Computed values

According to LAK on r²SCAN geometries, an O atom (bonded to 2 In, 1 Ga and 1 Zn; 2.90 Å from the defect) at an O vacancy (charge +2; the missing O was bonded to 2 Ga and 1 Zn; nearest metals Zn at 1.9 Å, Ga at 2.1 Å, Ga at 2.7 Å, In at 3.6 Å and Ga at 3.8 Å) in InGaZnO$_{4}$ in the amorphous state (remark: such values missed their lab check; a learned potential made the glass; includes a lasting rearrangement of the glass) has a quadrupole coupling C_Q of ¹⁷O of 3.05 MHz.

According to LAK on r²SCAN geometries, an O atom (bonded to 1 In and 3 Zn; 2.96 Å from the defect) at an O vacancy holding one H (charge +1; as H on metal; the missing O was bonded to 1 In, 1 Ga and 2 Zn; nearest metals Ga at 1.7 Å, In at 2.2 Å, Zn at 2.9 Å, Zn at 3.0 Å and Zn at 3.0 Å) in amorphous In-Ga-Zn oxide (In:Ga:Zn = 3:1:2) (remark: such values missed their lab check; a learned potential made the glass; includes a lasting rearrangement of the glass) has a quadrupole coupling C_Q of ¹⁷O of 3.21 MHz.